Calculated properties

orthorhombic aluminum vanadate [Cmcm, orthorhombic] | HSE | computed bandgap energy: 4.83 eV
orthorhombic CoPt2Ni [Pmm2, orthorhombic] | EAM (force field) | modulus of rigidity (Hill average): 55.85 GPa | isotropic Young's modulus in the Voigt–Reuss–Hill (VRH) scheme: 154.4 GPa | Poisson's ratio (Voigt–Reuss–Hill average): 0.382 | polycrystalline longitudinal sound velocity: 4.220 km s⁻¹ | aggregate shear-wave velocity VS: 1.842 km s⁻¹ | elastic-constant Debye temperature TD: 264.7 K
hexagonal CoNi7 [P-6m2, hexagonal] | r²SCAN | electronic DOS in a window of about ±0.4 eV centered on the Fermi energy: 1.333 states/eV per atom | spin polarisation near the Fermi level: -78.82 % | maximum spin magnetic moment on a single atom: 2.053 μB
monoclinic In2AlBSb4 [Cm, monoclinic] | r²SCAN | electronic DOS in a window of about ±0.2 eV centered on the Fermi energy: 0.050 states/eV per atom
orthorhombic Ag3SeF2 [Immm, orthorhombic] | GGA-PBEsol | E_f: -0.65 eV per atom
rutile VO2 [P42/mnm] | GGA-PBEsol | electronic DOS in a window of about ±0.4 eV centered on the Fermi energy: 0.541 states/eV per atom | spin polarisation near the Fermi level: 69.65 % | maximum spin magnetic moment on a single atom: 0.862 μB
monoclinic Mg6S5Se [C2/m, monoclinic] | SevenNet-0+D3(BJ) (machine-learned potential) | lowest zone-center optical phonon frequency (negative if imaginary): 121.7 1/cm
SrGeTeO6 [P312], (11-20) surface, 10.2 Å film | HSE12s | computed direct band gap: 3.950 eV
BeSiP2 [Pmn21] | PBEsol0 | volume per atom: 16.3 Å³ per atom
monoclinic Cd3ZnS3Se (010) [Cm, monoclinic], 10.2 Å thick | GGA-PBEsol | conduction band minimum below the vacuum level: 4.21 eV
Sr12Ag2MgIn [Cmmm] | GGA-PBEsol (remark: doubtful: it relaxed to a cell whose proportions differ from the given one's by over 8%) | E_f: -0.11 eV per atom
trigonal La2Fe3 (10-10) [P-3m1, trigonal], 7.0 Å thick | HSE (remark: doubtful: it includes the strain energy of another functional's geometry) | surface energy: 1.17 J/m^2